Simulation summary

CaPtGa [P-6m2] was studied in DFT-PBEsol, where its lowest ω_opt(Γ) (< 0 if imaginary) equals 99.58 1/cm.